First-principles data

When NbW (Cmmm, no. 65) (+1.5% uniaxial strain along [010], other dimensions held) is calculated with optB88-vdW, the near-Fermi-level density of states (DOS, window half-width ≈ 0.2 eV) is 0.636 states/eV per atom, the avg. Fermi velocity v_F is 7.460 10⁵ m/s, the strain energy is 3.965 meV per atom and the uniaxial stress (tension positive) is 4.673 GPa.
We ran PBE+D3(BJ) on NaCl-type indium monophosphide and found that its near-Fermi-level density of states (DOS, window half-width ≈ 0.2 eV) is 0.528 states/eV per atom, its avg. Fermi velocity v_F is 7.303 10⁵ m/s, its Hill shear modulus is 41.19 GPa, its isotropic Young's modulus in the Voigt–Reuss–Hill (VRH) scheme is 106.1 GPa and its relative energy vs. the wurtzite polymorph is 159.5 meV per atom. In experiments on InP (F-43m), the shear modulus is 34 GPa and the Young's modulus is 89 GPa.
We ran r2SCAN on NbTa2O6 (P-3m1, no. 164) and found that its near-Fermi-level density of states (DOS, window half-width ≈ 0.2 eV) is 0.532 states/eV per atom.
We ran PBEsol on Hg2InVAs4 (I-4, no. 82) and found that its near-Fermi-level density of states (DOS, window half-width ≈ 0.2 eV) is 0.285 states/eV per atom.
We ran LDA on Cr2SeTe (P4mm, no. 99) (on the lattice of Mn2SeTe) and found that its near-Fermi-level density of states (DOS, window half-width ≈ 0.2 eV) is 0.829 states/eV per atom, its avg. Fermi velocity v_F is 2.232 10⁵ m/s, its spin polarization near E_F is 53.15 % and its largest local magnetic moment (spin contribution) is 0.384 μ_B.
When titanium disulphide (TiS2) (Fm-3m, no. 225) is calculated with GFN1-xTB (tight binding), the near-Fermi-level density of states (DOS, window half-width ≈ 0.2 eV) is 1.418 states/eV per atom and the avg. Fermi velocity v_F is 1.149 10⁵ m/s.
We ran PBE on LaSnPt2 (P4/mmm) and found that its near-Fermi-level density of states (DOS, window half-width ≈ 0.2 eV) is 0.486 states/eV per atom, its Hill shear modulus is 21.97 GPa, its isotropic Young's modulus in the Voigt–Reuss–Hill (VRH) scheme is 61.50 GPa, its elastic constant C11 is 136.1 GPa, its elastic constant C12 is 90.07 GPa and its elastic constant C13 is 82.44 GPa.
We ran r2SCAN+rVV10 on AuIn (P4/mmm) (started as Cmmm) (remark: doubtful) and found that its near-Fermi-level density of states (DOS, window half-width ≈ 0.2 eV) is 0.250 states/eV per atom and its avg. Fermi velocity v_F is 13.04 10⁵ m/s.
We ran PBE on LaCu2Si2 (I4/mmm) and found that its near-Fermi-level density of states (DOS, window half-width ≈ 0.2 eV) is 0.287 states/eV per atom.
When CuAu-type LiBi is calculated with WC, the near-Fermi-level density of states (DOS, window half-width ≈ 0.2 eV) is 0.320 states/eV per atom and the avg. Fermi velocity v_F is 13.14 10⁵ m/s.
When Sc2CO (R-3m, no. 166) is calculated with PBEsol (remark: doubtful), the near-Fermi-level density of states (DOS, window half-width ≈ 0.2 eV) is 0.088 states/eV per atom.
When V2InC (P63/mmc, no. 194) (+3% uniaxial strain along [1-100], other dimensions held) is calculated with PBE, the near-Fermi-level density of states (DOS, window half-width ≈ 0.2 eV) is 0.787 states/eV per atom, the strain energy is 10.85 meV per atom and the uniaxial stress (tension positive) is 7.417 GPa.